Computed values

[r2SCAN+rVV10] wurtzite GaN with Y on 8.33% of the cation sites, (0001) film at +1% biaxial strain, one quasi-random Ga44Y4N48 cell, single domain: e33 (clamped-ion) = -0.82 C/m2, e33^int = 2.10 C/m2, clamped-ion C33 = 410 GPa
[RPBE] an O vacancy near the interface of amorphous HfO2 on amorphous InGaZnO4, 0.1 Å into the amorphous InGaZnO4 from interface 2, total charge 0, reaction: the O vacancy + H2 → 2 H on its cations (remark: one path at one site in one model; not checked against measurements): ΔETS vs. neutral site + H₂(g) = 1.25 eV, final-state energy relative to the isolated neutral site and gas-phase H₂ = 1.06 eV
[RPBE ΔSCF on r2SCAN+rVV10 geometries] pristine (010) facet of Pnma NiSi (smallest lattice constant b), surface Ni atom (bonded to 4 Si, and to Cl of the adsorbate; 0.2 Å above the adsorbate-free surface's top heavy atom) beside reacted SiH2Cl2 (split into ClH2Si (on Ni and Si) and Cl (on Si)), surface coverage 0.89 nm⁻² (remark: its lab check passed, but had no case like this; the thin slab distorts; the surface is metastable, as it has a lower form; other products may be lower): Ni 2p3/2 BE shift from the substrate signal = -0.91 eV
[B2GP-PLYP-D3(BJ)//ωB97X-D3(BJ)] gas-phase InH₂(OH₂) fragmenting into InH(OH₂) and atomic hydrogen (remark: not checked against measurements): BDE(0 K) = 1.38 eV
[DFT-HSE06] hydrogen interstitial defect in a-In-Ga-O, In/Ga = 1/5, arithmetic mean of 5 sites, each with 2 In and 1 Ga adjacent to the hydroxyl group's O atom (remark: a learned potential made the glass; not checked against measurements): lowest single-hop barrier, charge +1, proton hopping to another O = 0.71 eV
[scalar-relativistic ωB97M-V] Se + Cd system (two neutral atoms in free space), zero of energy at infinitely separated atoms, lowest electronic state obtained (remark: not checked against measurements): two-body interaction energy at 0.3 Å separation = 9892.3 eV, two-body interaction energy at 0.35 Å separation = 6666.4 eV, two-body interaction energy at 0.4 Å separation = 4718.5 eV, two-body interaction energy at 0.45 Å separation = 3341.3 eV, two-body interaction energy at 0.5 Å separation = 2385.9 eV, two-body interaction energy at 0.6 Å separation = 1320.7 eV
[DD-PBE0] N dopant at the O site of amorphous Ga-Zn-O with cation ratio Ga:Zn = 1:2, parent site O, CN = 4: Ga (1.85 Å), Zn (1.97, 2.02, 2.12 Å) (remark: a learned potential made the glass; not checked against measurements, and a related check on crystals missed; one site in one model): transition level (1+/1-) below Ec = 1.69 eV, transition level (1+/1-) above Ev = 2.29 eV
[DFT-r2SCAN] the Si vacancy on Rh/Si-terminated MnP-type RhSi(101), top atoms shifted to the lowest form found in the cut's own cell (remark: not checked against measurements; a lower path may exist; uses lower magnetic states in which it wasn't relaxed): harmonic TST attempt frequency for the hop across [010] = 180 THz, magnitude of the imaginary frequency at the saddle point, across [010] = 2.4 THz
[DFT-r2SCAN] an extra F atom in amorphous Ta36Si14N50, in one cell, at the most stable site, with nearby atoms Si 1.70, Ta 2.20, N 2.45 Å away (remark: a learned potential made the glass): lowest of the three F vibrational frequencies with host atoms fixed = 211 cm-1, second-highest of the three vibrational frequencies of F in the frozen host = 340 cm-1, fluorine vibrational wavenumber in the fixed host (highest of three modes) = 552 cm-1
[transition-state theory on ωB97M(2)//PBE0-D3(BJ)] the gas-phase reaction ZnMe(NiPr2) → ZnHMe + iPrN=CMe2 (remark: not checked against measurements): log10 of the high-pressure-limit unimolecular rate constant k∞ in s⁻¹ at 200 °C = -5.8, log10 of the high-pressure-limit unimolecular rate constant k∞ in s⁻¹ at 300 °C = -2.4, log10 of the high-pressure-limit unimolecular rate constant k∞ in s⁻¹ at 400 °C = -0.1
[rev-vdW-DF2] bond scission of adsorbed CH₃NH₂ that gives CH₃* and NH₂* on the Si-terminated (101̄2) surface of TaSi₂ (remark: not checked against measurements): ΔEr (each adsorbed species calculated separately) = -1.21 eV
[HSE06 ΔSCF on r2SCAN+rVV10 geometries] F-covered Si(100)-p(2×1) with all dimers doubly occupied (one F per dimer Si), surface Si atom (bonded to F and 3 Si, and to N of the adsorbate; 1.3 Å below the adsorbate-free surface's top heavy atom) beside intact adsorbed N2H4, surface coverage 0.85 nm⁻²: binding energy Eb of the silicon 2p3/2 level with respect to the vacuum level of the surface without adsorbates (calibrated to one measured line) = 107.09 eV, Si 2p3/2 BE shift from the substrate signal = 1.37 eV
[LAK] N_O in the TiN(111)/m-HfO₂(001)/TiN(111) stack, distance to the outermost electrode plane 1.1 Å, interface 1, neighbours: 2 Hf, 1 Ti, sheet density 6.3×10¹³ cm⁻² (remark: one site in one model; the defect moves or rebonds away from this site; only its sign was checked against measurements): ΔΦe, positive for increasing effective work function = -0.02 eV
[DFT-PBEsol] cation-codoped polar orthorhombic HfO₂ containing La (12.5% of cation sites) and W (6.25% of cation sites), 0 GPa, Hf₂₆La₄W₂O₆₄ quasirandom supercell, single configuration, single domain, 1-axis on the long axis, 3-axis on the polarization vector as defined from cubic fluorite (remark: not checked against measurements): stiffness coefficient C11 = 278 GPa, stiffness coefficient C22 = 331 GPa, stiffness coefficient C33 = 336 GPa, stiffness coefficient C23 = 126 GPa, stiffness coefficient C13 = 95 GPa, stiffness coefficient C12 = 119 GPa
[RPBE ΔSCF on r2SCAN+rVV10 geometries] bare Ir(111) slab, C atom (bonded to H and 2 C, and to 2 Ir of the surface; C-C 1.47 to 1.51 Å, C-surface Ir 2.21 to 2.54 Å) of intact adsorbed CoCp2, surface coverage 0.98 nm⁻² (remark: not checked against measurements; partly dissociated, with a bond stretched by over 18%): C 1s binding energy shift relative to C bonded to 4 H in gas-phase CH₄, with the work function of the adsorbate-free surface added = -1.19 eV
[ωB97X-D3(BJ)] the gas-phase silylation MoO2Cl2 + Si2Cl6 → MoO2(SiCl3)Cl + SiCl4: Si-Cl distance (new bond, second product) = 2.02 angstrom, BO_Mayer(Si–Cl) of the new bond in product 2 = 1.25, q(Si) (Hirshfeld, second product) = 0.34 e
[LC-ωPBE-D3(BJ)/SMD//B3LYP-D4] wet-etch step in which aqueous F⁻ together with NH₄⁺ breaks the Ge-Si bond of GeH₂(SiH₃)-SiH₃ (cluster model for SiGe), direct reaction with 1 M pre-associated etchant without forming an adduct, 3 extra explicit solvent waters (remark: this method missed its lab check): ΔGRC relative to isolated reactants (T = 25 °C) = 28.1 kJ/mol, Gibbs energy of the first transition state relative to the separated reactants (Ge-F forms, Ge-O forms and Ge-Si breaks, 25 °C) = 185.3 kJ/mol, ΔG(separated reactants → intermediate) at 25 °C, with the bond cleaved and a new substituent on the central atom = 184.4 kJ/mol, Gibbs free energy of the second transition state (H transfer) relative to the separated reactants at 25 °C = 181.7 kJ/mol, ΔG of the product complex vs. separated reactants (25 °C) = 63.8 kJ/mol
[rev-vdW-DF2] atomic Br adsorbed on Si-terminated C54-TiSi2(111) precovered with 8.8 Br per nm², 1.36 nm² surface supercell (remark: the surface itself rearranges; the layer has a lower arrangement that the search missed; the search may have missed a lower arrangement of the layer; may include a further rebuilding of the surface; the layer is metastable): shortest adsorbate-to-substrate Br–Ti bond distance = 2.64 angstrom, shortest adsorbate-to-substrate Br–Si bond distance = 2.67 angstrom
[TASK on r2SCAN geometries] β-Ga2O3 (C2/m) with Si on 2.5% of the Ga sites (9.5×10²⁰ cm⁻³), periodic array of neutral dopants, site beside 4 O, at the undoped r2SCAN lattice, no spin-orbit coupling (remark: not checked against measurements): zone-folding-corrected Fermi velocity ratio vF(doped)/vF(undoped band) = 0.99, unfolded spectral weight at the Fermi level = 99 %, relative Si weight in the band's Fermi-surface states = 0.4 %, pre-doping band weight on the replaced atom at EF = 1.3 %
[optB88-vdW//rev-vdW-DF2] the reaction CH3NHCH2CH2N(CH3)CH3* → CH3N(CH3)CH2CH2NCH3* + H* on Si-terminated CoSi2(111) (remark: not checked against measurements): ΔEr (each adsorbed species calculated separately) = -0.15 eV
[harmonic transition-state theory on rev-vdW-DF2] CH₃CH₂CH₂(ads) → CH₃CHCH₂(ads) + H(ads) on Al₃Sc(111) with mixed Al/Sc termination (remark: this method missed its lab check on barriers): lg(k_fwd/s⁻¹) at 200 °C = 7.0, lg(k_fwd/s⁻¹) at 300 °C = 8.2, lg(k_fwd/s⁻¹) at 400 °C = 9.0, log10 of the reverse rate coefficient in s⁻¹ per surface site at 300 °C, for unit coverages of the reacting species = 8.0
[r2SCAN ΔSCF on r2SCAN+rVV10 geometries] bare RuAl(110), surface Ru atom (bonded to 6 Al and 4 Ru, and to C and O of the adsorbate; 0.1 Å above the adsorbate-free surface's top heavy atom; one of 3 alike) beside intact adsorbed W(CO)6, coverage 1.00 per nm² (remark: its lab check passed, but had no case like this; at best metastable, as a reacted form is lower): Ru 3d5/2 BE shift from the substrate signal = 0.31 eV, initial-state contribution to the Ru 3d5/2 core-level shift relative to the substrate peak = 0.36 eV, final-state (screening) contribution to the Ru 3d5/2 binding energy shift from the substrate line = -0.05 eV
[r2SCAN+rVV10//rev-vdW-DF2] CH₂OH on F-precovered Mo(110) (7.1 F/nm²), 1.12 nm² surface supercell (remark: the same calculation in rev-vdW-DF2 missed its lab check on clean surfaces; the layer rearranges into a higher form than its reference, and a lower one may exist): formation energy w.r.t. CH₄(g) + H₂O(g) + H₂(g) = 0.70 eV, ΔΔE_ads vs. clean surface (positive = weaker binding) = 0.24 eV
[DFT-r2SCAN] amorphous InGaZnO_x (In/Ga/Zn molar ratio 1/3/6), O atom (bonded to 1 Ga and 3 Zn; 2.65 Å from the defect) at interstitial H (charge -1; as H on metal; nearest metals Zn at 1.7 Å, Zn at 1.7 Å, Ga at 2.6 Å, Zn at 2.7 Å and Ga at 3.0 Å) (remark: such values missed their lab check; a learned potential made the glass; usually not the lowest form at this charge): ¹⁷O quadrupolar coupling constant C_Q = -3.26 MHz, quadrupole asymmetry parameter η = 0.78
[r2SCAN+rVV10] isolated slab with 8 metal-atom layers built from bulk ferroelectric Pca21 Hf₀.₅Zr₀.₅O₂ in the (111) orientation, P along c, Hf and Zr ordered on alternate planes, F substituted for 4 O per 45 Å² on each face, 2 F per O removed (remark: not checked against measurements): parent bulk phase energy with the monoclinic (P21/c) bulk set to zero = 38.7 meV per cation, ΔE_vac (P+ surface minus P− surface) = -2.82 eV, Δ(E_vac − E_VBM) relative to the bare film (bulk VBM, mean of the two faces) = 1.89 eV
[DFT-r2SCAN] amorphous InGaZnO_x (In/Ga/Zn molar ratio 2/2/1), Ga atom (neighbours O at 1.88, 1.90, 1.97 and 2.12 Å; H at 1.66 Å; nearest metal Zn at 2.74 Å; 1.66 Å from the defect) at interstitial H (charge -1; as H on metal; nearest metals Ga at 1.7 Å, Zn at 1.8 Å, Zn at 2.7 Å, Ga at 3.0 Å and Ga at 3.1 Å) (remark: not checked against measurements; a learned potential made the glass; usually not the lowest form at this charge; without the cell's charged background, about 0.2 eV higher per unit of positive charge; with the core hole its sign may differ): Ga 1s binding energy shift in the initial-state approximation, relative to the Ga mean in the pristine film = 0.07 eV, initial-state Ga 1s core-level binding energy shift relative to the same atom in the defect-free structure = -0.38 eV
[r2SCAN+rVV10] bare ruthenium (0001) substrate, band of the symmetric Ru-F stretch of F bonded to three Ru (one mode per cell) at the reacting site after the step MoF6 → MoF5* + F*, 1.0 nm² supercell (remark: the product may have lower forms): average length of the stretching bonds = 2.245 angstrom, longitudinal Cartesian force constant between the bonded atoms = 2.2 eV/Å²
[rev-vdW-DF2 on r2SCAN+rVV10 geometries] Si₃₂C₁₆O₄₈H₃₂ supercell representing OSG (SiCOH) with one CH₂ bridge per three oxygen bridges, reaction Si-C + HCl → Si-Cl + H-C of one molecule with one Si-C bond, one bond chosen as representative, 1.84 Å long, coordination 3 O + 1 C at the attacked Si and 2 H + 2 Si at the leaving C, angles to the bond at that C 105°, 106°, 132° (remark: the same calculation in r2SCAN+rVV10 missed its lab check on reaction energies; the glass is a bond-switching model): reaction energy relative to the gas-phase molecule and the pristine glass (negative = exothermic) = 0.62 eV
[r2SCAN+rVV10//rev-vdW-DF2] OH* adlayer on Si-terminated ZrSi₂(021) (cell axes c < a < b), 0.92 nm² surface supercell (remark: not checked against measurements; the surface itself rearranges): E_f per adsorbate at 8.7 nm⁻² (average, referenced to H₂O(g) and H₂(g)) = -1.28 eV
[rev-vdW-DF2//r2SCAN+rVV10] hydroxylated α-Al₂O₃(0001) surface (15.3 bridging OH nm⁻²), reaction O-SiMe2(NMe2)* + H2O → O-SiMe2(OH)* + HNMe2 (co-reactant's ligand exchange; following O-H* + SiMe2(NMe2)2 → O-SiMe2(NMe2)* + HNMe2; the grafted Si is bonded to one O of the surface), surface cell area 1.37 nm² (remark: r2SCAN+rVV10 missed its lab check on barriers): Ea from the adsorbed state = 1.64 eV, transition state energy with respect to the isolated reactants = 1.02 eV, reverse activation barrier measured from the adsorbed final state = 1.86 eV
[r2SCAN+rVV10//rev-vdW-DF2] Zn(iPr-amd)(C2H5) adsorbed on Cu(111), iPr-amd: N,N'-diisopropylacetamidinate (remark: the same calculation in rev-vdW-DF2 missed its lab check; some starts fell apart, so it may be short-lived): energy of adsorption (negative = exothermic) = -2.03 eV, E_form using solid Zn and CH₄, NH₃ and H₂ gases as references = 7.88 eV
[LDA on r2SCAN+rVV10 geometries] short-circuited TiN(111)/Hf₀.₅Zr₀.₅O₂(001)/TiN(111) capacitor with a polar Pca2_1 film and Ti-terminated electrodes, single-domain ordered alloy with 8 cation layers, abrupt contacts to rock-salt TiN strained to the film's lattice, zero of polarization at cubic fluorite, polarized away from the top contact, where 1/6 O is added per outermost cation (remark: not checked against measurements; the film became distorted at an interface; the reference film became distorted at an interface): ΔΦBn (top interface, vs. stoichiometric interface) = -0.05 eV